YZnPO (R-3m)
functional: BSE on r²SCAN
X-ray linear dichroism (XLD) at the oxygen K edge: 1.57 Mb
BSE core-exciton binding energy of the first O K-edge peak: 0.4 eV

Ce3Th4O14 (C2/m)
functional: BSE on r²SCAN
X-ray linear dichroism (XLD) at the oxygen K edge: 0.264 Mb
BSE core-exciton binding energy of the first O K-edge peak: 1.0 eV

copper cadmium oxide (Cu2CdO4) (#88)
functional: BSE on r²SCAN
X-ray linear dichroism (XLD) at the oxygen K edge: 1.23 Mb
BSE core-exciton binding energy of the first O K-edge peak: 0.4 eV

cesium lead oxide (Cs2PbO2) (#2)
functional: BSE on r²SCAN
X-ray linear dichroism (XLD) at the oxygen K edge: 4.09 Mb
BSE core-exciton binding energy of the first O K-edge peak: 0.4 eV